Calculated properties

crystal & space group & system & theory & remark & result \\
\hline
orthorhombic CaPdCd2 & Pnma & relaxed using the r2SCAN functional, c the shortest axis and b the longest & LAK & - & ballistic conductance per unit area across the (111) plane 0.456 ×10¹⁵ S/m² \\
hexagonal LaAg3Al2 & P6/mmm & DFT-r2SCAN optimised crystal structure & DFT (PBEsol) & - & ballistic conductance per unit area across the (0001) plane 0.562 ×10¹⁵ S/m²; ballistic conductance per unit area across the (10-10) plane 0.447 ×10¹⁵ S/m²; ballistic conductance per unit area across the (11-20) plane 0.459 ×10¹⁵ S/m²; ballistic conductance per unit area across the (10-11) plane 0.569 ×10¹⁵ S/m² \\
hexagonal BaZnPb & P63/mmc & DFT-r2SCAN optimised crystal structure & DFT (PBEsol) & - & ballistic conductance per unit area across the (0001) plane 0.0522 ×10¹⁵ S/m²; ballistic conductance per unit area across the (10-10) plane 0.0983 ×10¹⁵ S/m²; ballistic conductance per unit area across the (11-20) plane 0.100 ×10¹⁵ S/m²; ballistic conductance per unit area across the (10-11) plane 0.0941 ×10¹⁵ S/m² \\
Li2MgPb & Fm-3m & r2SCAN structure & r2SCAN + spin-orbit coupling & - & ballistic conductance per unit area across the (001) plane 0.338 ×10¹⁵ S/m²; ballistic conductance per unit area across the (110) plane 0.380 ×10¹⁵ S/m²; ballistic conductance per unit area across the (111) plane 0.393 ×10¹⁵ S/m² \\
hexagonal Pd2Si & - & - & TASK & not checked against measurements & ballistic conductance per unit area across the (0001) plane 0.482 ×10¹⁵ S/m²; ballistic conductance per unit area across the (10-10) plane 0.363 ×10¹⁵ S/m²; ballistic conductance per unit area across the (11-20) plane 0.372 ×10¹⁵ S/m²; ballistic conductance per unit area across the (10-11) plane 0.445 ×10¹⁵ S/m²; mean ballistic G/A, averaged over all planes 0.405 ×10¹⁵ S/m² \\
cubic Ca4Rh3H12 & Im-3m & DFT-r2SCAN optimised crystal structure & r2SCAN + spin-orbit coupling & - & ballistic conductance per unit area across the (001) plane 0.326 ×10¹⁵ S/m²; ballistic conductance per unit area across the (110) plane 0.400 ×10¹⁵ S/m²; ballistic conductance per unit area across the (111) plane 0.445 ×10¹⁵ S/m² \\
tetragonal Mg2Ir5BeB2 & P4/mbm & DFT-r2SCAN optimised crystal structure & DFT (r2SCAN) & - & ballistic conductance per unit area across the (001) plane 0.885 ×10¹⁵ S/m²; ballistic conductance per unit area across the (100) plane 0.412 ×10¹⁵ S/m²; ballistic conductance per unit area across the (110) plane 0.390 ×10¹⁵ S/m²; ballistic conductance per unit area across the (101) plane 0.856 ×10¹⁵ S/m²; ballistic conductance per unit area across the (111) plane 0.831 ×10¹⁵ S/m² \\
Rh8Zn5B4 & Cmmm & r2SCAN structure, axes c < a < b & DFT (PBEsol) & - & ballistic conductance per unit area across the (001) plane 0.532 ×10¹⁵ S/m²; ballistic conductance per unit area across the (100) plane 0.371 ×10¹⁵ S/m²; ballistic conductance per unit area across the (010) plane 0.268 ×10¹⁵ S/m²; ballistic conductance per unit area across the (110) plane 0.353 ×10¹⁵ S/m²; ballistic conductance per unit area across the (101) plane 0.513 ×10¹⁵ S/m²; ballistic conductance per unit area across the (011) plane 0.526 ×10¹⁵ S/m² \\
YNiGe & Pnma & r2SCAN structure, axes b < a < c & r2SCAN + spin-orbit coupling & - & ballistic conductance per unit area across the (111) plane 0.518 ×10¹⁵ S/m² \\
Ni3Sn-type Mg0.75Cd0.25 & - & DFT-r2SCAN optimised crystal structure & LAK & - & ballistic conductance per unit area across the (0001) plane 0.469 ×10¹⁵ S/m²; ballistic conductance per unit area across the (10-10) plane 0.514 ×10¹⁵ S/m²; ballistic conductance per unit area across the (11-20) plane 0.530 ×10¹⁵ S/m²; ballistic conductance per unit area across the (10-11) plane 0.519 ×10¹⁵ S/m² \\
α-WB & I41/amd & r2SCAN structure & r2SCAN + spin-orbit coupling & - & ballistic conductance per unit area across the (001) plane 0.544 ×10¹⁵ S/m²; ballistic conductance per unit area across the (100) plane 0.752 ×10¹⁵ S/m²; ballistic conductance per unit area across the (110) plane 0.721 ×10¹⁵ S/m²; ballistic conductance per unit area across the (101) plane 0.749 ×10¹⁵ S/m²; ballistic conductance per unit area across the (111) plane 0.721 ×10¹⁵ S/m² \\
filled skutterudite Co4SnSb12 & - & DFT-r2SCAN optimised crystal structure & LAK & - & ballistic conductance per unit area across the (001) plane 0.256 ×10¹⁵ S/m²; ballistic conductance per unit area across the (110) plane 0.280 ×10¹⁵ S/m²; ballistic conductance per unit area across the (111) plane 0.288 ×10¹⁵ S/m² \\
tetragonal NbIr & P4/mmm & DFT-r2SCAN optimised crystal structure & LAK & the lattice has imaginary phonons at 295 K in one or more functionals & ballistic conductance per unit area across the (001) plane 1.10 ×10¹⁵ S/m²; ballistic conductance per unit area across the (100) plane 1.17 ×10¹⁵ S/m²; ballistic conductance per unit area across the (110) plane 1.31 ×10¹⁵ S/m²; ballistic conductance per unit area across the (101) plane 1.26 ×10¹⁵ S/m²; ballistic conductance per unit area across the (111) plane 1.31 ×10¹⁵ S/m² \\
tetragonal CoBe12 & I4/mmm & DFT-r2SCAN optimised crystal structure & LAK & - & ballistic conductance per unit area across the (001) plane 0.370 ×10¹⁵ S/m²; ballistic conductance per unit area across the (100) plane 0.357 ×10¹⁵ S/m²; ballistic conductance per unit area across the (110) plane 0.350 ×10¹⁵ S/m²; ballistic conductance per unit area across the (101) plane 0.383 ×10¹⁵ S/m²; ballistic conductance per unit area across the (111) plane 0.387 ×10¹⁵ S/m² \\
cubic PdAl2 & Fm-3m & - & RPBE & not checked against measurements & ballistic conductance per unit area across the (001) plane 0.943 ×10¹⁵ S/m²; ballistic conductance per unit area across the (110) plane 0.901 ×10¹⁵ S/m²; ballistic conductance per unit area across the (111) plane 0.953 ×10¹⁵ S/m²; mean ballistic G/A, averaged over all planes 0.932 ×10¹⁵ S/m² \\
orthorhombic Y3AlC3 & Pmma & relaxed using the r2SCAN functional, b the shortest axis and c the longest & DFT (PBEsol) & without dispersion, so weakly bound layers or chains may lie too far apart & ballistic conductance per unit area across the (001) plane 0.180 ×10¹⁵ S/m²; ballistic conductance per unit area across the (100) plane 0.298 ×10¹⁵ S/m²; ballistic conductance per unit area across the (010) plane 0.336 ×10¹⁵ S/m²; ballistic conductance per unit area across the (110) plane 0.365 ×10¹⁵ S/m²; ballistic conductance per unit area across the (101) plane 0.279 ×10¹⁵ S/m²; ballistic conductance per unit area across the (011) plane 0.325 ×10¹⁵ S/m² \\